{"formula": "SiH3SiH2 adsorbate on the Si termination of hexagonal MoSi2(10-11)", "xc": "rev-vdW-DF2", "remark": "this method missed its lab check; a bond is so stretched that an adsorbate may be little more than its pieces; some starts fell apart, so it may be short-lived", "ΔEf [SiH4(g)/H2(g) reference] [eV]": -0.99}
{"formula": "CH3CH(CH3)NH adsorbed on Ni/Si-terminated NiSi(111)", "xc": "rev-vdW-DF2", "remark": "this method missed its lab check", "formation energy w.r.t. CH4(g) + NH3(g) + H2(g) [eV]": 0.76}